First-principles data

Crystal	System	Method	Remark	Result
polar orthorhombic (Pca21) Hf0.25Zr0.75O2 with La on 12.5% of the cation sites and compensating vacancies on 3.12% of the O sites	stress-free, one quasi-random Zr21Hf7La4O62 cell, single domain, axis 1 the long one and 3 along the polarization as counted from fluorite	PBEsol	not checked against measurements; the polar phase is strongly distorted	C11 290 GPa; C22 365 GPa; C33 353 GPa; C23 133 GPa; C13 100 GPa; C12 120 GPa
polar o-HfO2 co-doped on the cation sublattice with Ca (3.12%) and Mo (3.12%)	stress-free, one quasi-random Hf30CaMoO64 cell, single domain, axis 1 the long one and 3 along the polarization as counted from fluorite	HSE06	not checked against measurements	C11 302 GPa; C22 394 GPa; C33 388 GPa; C23 121 GPa; C13 79 GPa; C12 111 GPa
wurtzite GaN with Li on 16.7% of the cation sites and Ta on 16.7% of the cation sites	stress-free, one quasi-random Ga32Li8Ta8N48 cell, single domain	HSE06	not checked against measurements	C11 249 GPa; C12 107 GPa; C13 79 GPa; C33 176 GPa; C44 76 GPa
La-substituted polar orthorhombic HfO2 with La on 12.5% of cation sites and 3.12% of the O sites vacant to compensate it	(001) film at +2% biaxial strain, one quasi-random Hf28La4O62 cell, single domain, axis 1 the long one and 3 along the polarization as counted from fluorite	r2SCAN+rVV10	not checked against measurements; the polar phase is strongly distorted	C11 250 GPa; C22 332 GPa; C33 344 GPa; C23 117 GPa; C13 90 GPa; C12 84 GPa
polar orthorhombic (Pca21) Hf0.5Zr0.5O2 with C on 3.12% of the anion sites and compensating vacancies on 3.12% of the O sites	stress-free, one quasi-random Hf16Zr16C2O60 cell, single domain, axis 1 the long one and 3 along the polarization as counted from fluorite	HSE06	not checked against measurements	C11 355 GPa; C22 414 GPa; C33 414 GPa; C23 137 GPa; C13 107 GPa; C12 136 GPa
polar orthorhombic (Pca21) Hf0.5Zr0.5O2 with Sc on 3.12% of the cation sites and H on 1.56% of the anion sites	stress-free, one quasi-random Zr16Hf15ScO63H cell, single domain, axis 1 the long one and 3 along the polarization as counted from fluorite	LDA	not checked against measurements	C11 412 GPa; C22 400 GPa; C33 387 GPa; C23 136 GPa; C13 131 GPa; C12 167 GPa
polar orthorhombic (Pca21) Hf0.5Zr0.5O2 with Sr on 6.25% of the cation sites and Ta on 12.5% of the cation sites	stress-free, one quasi-random Hf13Zr13Ta4Sr2O64 cell, single domain, axis 1 the long one and 3 along the polarization as counted from fluorite	PBEsol	not checked against measurements	C11 323 GPa; C22 361 GPa; C33 371 GPa; C23 129 GPa; C13 110 GPa; C12 132 GPa
Tm-substituted polar orthorhombic HfO2 with Tm on 6.25% of cation sites and 1.56% of the O sites vacant to compensate it	stress-free, one quasi-random Hf30Tm2O63 cell, single domain, axis 1 the long one and 3 along the polarization as counted from fluorite	LDA	not checked against measurements	C11 410 GPa; C22 401 GPa; C33 394 GPa; C23 138 GPa; C13 135 GPa; C12 169 GPa